Calculated properties

1. zinc-blende GaAs in F-43m, Be on Ga's site next to O on As's site, charge 0, atom: Be with 3 As at 2.21 Å, part of the defect: r2SCAN ΔSCF (remark: such values missed their lab check, which had only other elements; one k-point can split like atoms by about 0.3 eV) core-level Be 1s binding-energy shift (relative to Be on Ga's site at charge -1) 0.72 eV
2. c-BN, nitrogen vacancy adjacent to beryllium at the boron position, charge 0, atom: Be with 3 N at 1.63 Å, part of the defect: HSE06 ΔSCF on r2SCAN geometries (remark: such values missed their lab check, which had only other elements) core-level Be 1s binding-energy shift (relative to Be on B's site at charge -1) 1.42 eV